According to PBEsol ΔSCF on r2SCAN geometries, the Va_C-As_Si associate in 4H-silicon carbide (4H polytype, charge -1, on the C site with 4 Si at 1.89 Å and the Si site with 4 C at 1.89 to 1.90 Å, atom: As with 3 C at 1.99 to 2.00 Å, part of the defect) (remark: such values missed their lab check) has a core-level As 3d binding-energy shift (relative to As on Si's site at charge +1) of -2.06 eV. According to rev-vdW-DF2, subsurface interstitial N under the Al-terminated RuAl(100) surface (the most weakly bound atom of an adsorbed layer of 9.8 N atoms/nm² (7 per cell), with the others left on the surface, most stable site 2.15 to 4.3 Å deep) (remark: this method missed its lab check on pure metals) has an energy relative to N on the surface of 1.30 eV. At the optB88-vdW//r2SCAN+rVV10 level, octylphosphonic acid adsorbed on non-crystalline Al2O3 with 7.2 surface OH groups per square nanometer (supercell area of 2.22 nm²) (remark: not checked against measurements; includes a surface proton's move; one patch of a glass that a learned potential made; the slab has a lower form) shows a molecular adsorption energy (negative if bound) of -2.98 eV. According to rev-vdW-DF2, CH3CHCH* → CH2CHCH* + H* on Al/Ni-terminated NiAl(110) (remark: this method missed its lab check) has an activation barrier from the adsorbed reactant of 1.28 eV. According to r2SCAN on HSE06 geometries, Au on Si's site in diamond cubic Si in Fd-3m (charge +1, spin 1, about Cs symmetry, nucleus: Si with 4 Si at 2.35 to 2.36 Å, 5.95 Å from the atom with the most spin, mean of 2 alike) (remark: the ground state is unsure) has a net spin on the atom (in its Voronoi cell) of 0.030 electrons. At the rev-vdW-DF2//r2SCAN+rVV10 level, the reaction O-H* + Mo(C6H6)2 → O-Mo(C6H6)(C6H6·H)* on non-crystalline Ta2O5 with 4.7 surface OH groups per square nanometer (supercell area of 1.27 nm²) (remark: r2SCAN+rVV10 missed its lab check on barriers; a lower path may exist; a structure isn't fully relaxed; one patch of a glass that a learned potential made; the slab has a lower form) shows a transition-state energy (relative to the separated reactants) of 0.12 eV. At the RPBE//rev-vdW-DF2 level, the reaction CCCCC* → CCCC* + C* on Ru/Si-terminated CsCl-type RuSi(110) shows an activation barrier from the adsorbed reactant of 2.08 eV. According to CCSD(T)//ωB97X-D3(BJ), the gas-phase dissociative electron attachment e⁻ + Y(vinyl)Cl2 → YCl2 + C2H3⁻ (remark: not checked against measurements) has a thermochemical threshold energy at 0 K of 2.87 eV. At the r2SCAN meta-GGA level, an O atom (bonded to 2 In and 1 Ga at 1.89 to 2.13 Å) in amorphous phase of In-Ga-Zn-O with 4:1:1 cation stoichiometry (sample 1, generated by quenching, no defect introduced) (remark: such values missed their lab check; a learned potential made the glass) shows a quadrupole coupling C_Q of ¹⁷O of 5.74 MHz and a field-gradient asymmetry η of 0.11. According to r2SCAN meta-GGA, Mo_i in tantalum hemicarbide in P-3m1 (remark: not checked against measurements) has a solution energy (against bulk Mo) of 7.65 eV. According to RPBE//r2SCAN+rVV10, the reaction Ga(NMe2)3* → Ga vacancy + Ga(NMe2)3(g) at a top Ga atom (originally bonded to 3 F and 2 O) on fluorinated β-Ga2O3(010), with 11.6 F per nm² (1.37 nm² cell) (remark: not checked against measurements; a state may be metastable; the surface is metastable, as it has a lower form) has a desorption energy of the etch product of 2.47 eV. According to PBE0-D3(BJ)//ωB97X-D3(BJ), the gas-phase dissociative ionization e⁻ + Ni(iPr-amd) → Ni⁺ + iPr-amd + 2 e⁻ (iPr-amd: N,N'-diisopropylacetamidinato) (remark: not checked against measurements) has a thermochemical threshold energy at 0 K of 10.95 eV. According to PBE0-D3(BJ) on r2SCAN+rVV10 geometries, the reaction Si-CH3 + H2O → Si-OH + CH4 of one molecule with one Si-CH3 bond in carbon-doped oxide (SiCOH) with one CH3 for every three Si (amorphous Si30C10O55H30 model) (at one 1.83 Å bond picked as typical, with the attacked Si bonded to O at 1.61, O at 1.62, O at 1.64 and C at 1.83 Å, and the leaving C to 3 H and 1 Si at angles of 110°, 111° and 112° to the bond) (remark: not checked against measurements; the glass is a bond-switching model) has an energy of the molecule beside the bond before it reacts (relative to the free gas and the empty glass) of -0.26 eV. At the r2SCAN meta-GGA level, aluminum in Fm-3m (fully relaxed (001)[100] shear deformation) shows a lowest phonon frequency (over a small supercell's wavevectors without the translations, negative if imaginary, at 10.5% shear strain) of 3.01 THz and a lowest phonon frequency (over a small supercell's wavevectors without the translations, negative if imaginary, at 14% shear strain) of 2.10 THz. According to r2SCAN with HSE06 band edges, Mo_Li in LiNbO3-type lithium tantalate (atoms exchanged with reservoirs of the pure elements) (remark: an unsure finite-size correction; not checked against measurements) has a formation energy with Fermi level in mid gap of 0.84 eV and a most stable charge with Fermi level in mid gap of 4 e. According to HSE06-D3(BJ)//r2SCAN+rVV10, the reaction HfCp(NMe2)3 → Hf(C5H5)(NMe2)2* + NMe2* (HfCp(NMe2)3 = (cyclopentadienyl)tris(dimethylamido)hafnium) on amorphous TiO2 with 4.1 OH per nm² (1.46 nm² cell) (remark: r2SCAN+rVV10 missed its lab check on barriers; a higher saddle may lie on the way; one patch of a glass that a learned potential made; the adsorbed molecule has a nearly broken bond) has an activation barrier (from the adsorbed state) of 0.08 eV.